Computed values

Crystal	Space group	System	Functional	Remark	Enthalpy of formation [eV per atom]
tetragonal Rb2AgFeF6	I4/mmm, No. 139	-	PBE+U	-	-2.6
tetragonal Ba3CaP2O	P4/mmm, No. 123	-	r2SCAN meta-GGA	doubtful: it includes the strain energy of another functional's geometry	-1.4
rhombohedral HfTiC	R3m, No. 160	-	DFT (PBE)	-	-0.7
tetragonal Sr2HfRuO6	I4/m, No. 87	-	r2SCAN meta-GGA	doubtful: it includes the strain energy of another functional's geometry	-2.8
monoclinic Ni2PAsS2	P21, No. 4	-	DFT (PBE)	-	-0.3
rhombohedral ordered In0.5Al1.5O3	R3, No. 146	-	DFT (PBE)	doubtful: it includes the strain energy of another functional's geometry	-2.5
hexagonal MnRu3B2C2	P-6m2, No. 187	-	DFT (PBEsol)	doubtful: it includes the strain energy of another functional's geometry	0.1
tetragonal HfVO4	P-421m, No. 113	FM state	TPSS	doubtful: it includes the strain energy of another functional's geometry	-2.9
PrSmO3	P2/m	-	SevenNet-l3i5 (machine-learned potential)	-	-3.4
WS3	Pm-3m	-	DFT (PBEsol)	-	0.0
trigonal TiHfNbN3	P3m1, No. 156	-	DFT (PBE)	-	-1.5
AuO2	Cmcm	-	DFT-LDA	-	0.1